Calculated properties

compound, symmetry, system, functional, mean radial shift ⟨Δr⟩ of the defect's first neighbours (negative if inward) [Å], maximum host-atom displacement [Å]
calcium diazenide, I4/mmm, "neutral vacant N site, periodic cell with 24 atoms", r2SCAN meta-GGA, -0.392, 0.392
SnSiGe2, Pm, "neutral Ge vacancy (site 1 of 6), 24-atom cell", r2SCAN meta-GGA, -0.541, 2.351
Mo4S4SeTe3, P3m1, "neutral vacant Te site (site 2 of 3), periodic cell with 36 atoms", r²SCAN+D3(BJ), -0.099, 0.114
CuPt-ordered Ga2AsSb, R3m, "neutral Sb-on-Ga antisite defect (next to 3 As and 1 Sb), periodic cell with 28 atoms", DFT (PBE), 0.238, 0.314
GaAlN2, Cm, "neutral Ga-on-Al antisite defect (site 2 of 3), periodic cell with 36 atoms", DFT (PBEsol), 0.046, 0.054
NaMnAs, P4/nmm, "neutral vacant As site, periodic cell with 24 atoms", DFT (PBEsol), -0.135, 0.141
W2AlN, P6_3/mmc, "neutral vacant W site, periodic cell with 32 atoms", DFT (PBEsol), 0.050, 0.100
YSc2In2N5, R3m, "neutral Y-on-In antisite defect (site 1 of 2), periodic cell with 30 atoms", r2SCAN meta-GGA, 0.029, 0.051